{"compound": "a single Cl adatom on bare TiN(100)", "method": "rev-vdW-DF2", "remark": "not checked against measurements; the program warned about an electronic state", "ΔE_ads from the free atom (negative = exothermic) [eV]": -3.937}
{"compound": "single Ru adatom on Pt_1ML/Ru(0001) (pseudomorphic)", "method": "r2SCAN+rVV10", "remark": "this method missed its lab check on metal adatoms; the added element's arrangement is assumed", "ΔE_ads from the free atom (negative = exothermic) [eV]": -3.877}
{"compound": "single W adatom on Au_1ML/W(110) (pseudomorphic)", "method": "RPBE", "remark": "the same calculation in r2SCAN+rVV10 missed its lab check on metal adatoms; the adatom is metastable, as it's lower once it enters or rearranges the surface; functionals disagree on its spin; the added element's arrangement is assumed", "ΔE_ads from the free atom (negative = exothermic) [eV]": -2.839}
{"compound": "single Ru adatom on Pt(1 ML, pseudomorphic)/Ir(111)", "method": "r2SCAN+rVV10", "remark": "this method missed its lab check on metal adatoms; the added element's arrangement is assumed", "ΔE_ads from the free atom (negative = exothermic) [eV]": -4.042}
{"compound": "one Rh adatom on Rh(111) with substitutional Zn at x = 0.25 in the first atomic layer", "method": "DFT (PBEsol)", "remark": "the same calculation in r2SCAN+rVV10 missed its lab check on metal adatoms; the added element's arrangement is assumed", "ΔE_ads from the free atom (negative = exothermic) [eV]": -5.104}
{"compound": "single Ru adatom on Sb-substituted Mo(110) (Sb in 1/4 of the top layer)", "method": "DFT (PBEsol)", "remark": "the same calculation in r2SCAN+rVV10 missed its lab check on metal adatoms; the adatom is partly embedded, or the surface buckles under it; the added element's arrangement is assumed", "ΔE_ads from the free atom (negative = exothermic) [eV]": -6.175}
{"compound": "one Ni adatom on pseudomorphic 2 ML Ni/Cu(100)", "method": "RPBE", "remark": "the same calculation in r2SCAN+rVV10 missed its lab check on metal adatoms; the added element's arrangement is assumed", "ΔE_ads from the free atom (negative = exothermic) [eV]": -3.540}
{"compound": "single germanium adatom on the hydrogen-terminated (111) surface of silicon (one hydrogen atom per top-layer atom)", "method": "r2SCAN+rVV10", "remark": "not checked against measurements; it has partly or wholly broken a bond of the surface", "ΔE_ads from the free atom (negative = exothermic) [eV]": -2.001}
{"compound": "isolated Ru adatom on Co(0001) with 0.25 ML of Ru substituted into the surface layer", "method": "RPBE", "remark": "the same calculation in r2SCAN+rVV10 missed its lab check on metal adatoms; the added element's arrangement is assumed", "ΔE_ads from the free atom (negative = exothermic) [eV]": -4.284}
{"compound": "single Ru adatom on bare wurtzite ZnO(10-10)", "method": "r2SCAN+rVV10", "remark": "this method missed its lab check on metal adatoms; the adatom is metastable, as it's lower once it enters or rearranges the surface; functionals disagree on its spin", "ΔE_ads from the free atom (negative = exothermic) [eV]": -2.349}
{"compound": "a single O adatom on graphene", "method": "r2SCAN+rVV10", "remark": "not checked against measurements", "ΔE_ads from the free atom (negative = exothermic) [eV]": -1.766}
{"compound": "O monomer on Al(111)", "method": "r2SCAN+rVV10", "remark": "not checked against measurements", "ΔE_ads from the free atom (negative = exothermic) [eV]": -7.483}
{"compound": "single Cu adatom on Ga-substituted Ta(110) (Ga in 1/4 of the top layer)", "method": "RPBE", "remark": "the same calculation in r2SCAN+rVV10 missed its lab check on metal adatoms; the added element's arrangement is assumed", "ΔE_ads from the free atom (negative = exothermic) [eV]": -3.061}
{"compound": "single Mn atom adsorbed on clean AlN(10-10)", "method": "r2SCAN+rVV10", "remark": "this method missed its lab check on metal adatoms", "ΔE_ads from the free atom (negative = exothermic) [eV]": -2.267}